DFT results

PBEsol run on tetragonal Mg3H2Cl4(100) surface (I4/mmm), 14.6 Å film finished: computed band gap = 3.95 eV
rev-vdW-DF2 run on rhombohedral germanium(II) iodide (R-3m), 2D slab, 2 layers finished: mean distance to the closest neighbouring atom = 3.018 Å, geometric thickness (center to center of the outermost atoms) = 10.46 Å, average layer-to-layer distance = 6.923 Å
PBEsol run on monoclinic Mg2Cd6Se4Te3S (Cm) finished: calculated density = 5.147 g/cc, mean distance to the closest neighbouring atom = 2.606 Å, lattice parameter a = 14.24 Å, b = 8.717 Å, lattice constant c = 10.38 Å, lattice parameter β (conventional cell) = 133.3 deg
PBEsol run on LaRu2P2 (I4/mmm) finished: average DOS within approximately ±0.2 eV of the Fermi level = 0.487 states/eV per atom